crystal; symmetry; system; method; remark; result
IrAgSi2; #31; (100) facet, 3.6 Å film; rev-vdW-DF2; doubtful: it includes the strain energy of another functional's geometry; surface energy σ 1.24 J m⁻²
orthorhombic PtSi; -; Si-site Sn (Sn_Si), 12.5% Sn; r²SCAN; -; "lattice parameter along the a axis 5.728 Å; cell length b 3.641 Å; unit-cell edge length c 6.020 Å; mean distance between the dopant and its 8 nearest neighbours 2.754 Å; relative change in mean atomic volume 4.096 %"
NiPt3Ge2Si2; Pm; -; PET-OMat-S (machine-learned potential); -; formation energy -0.53 eV atom⁻¹
PbZnO2; #11; (010) facet, 5.5 Å film; GGA-PBEsol; -; ionization potential 5.19 eV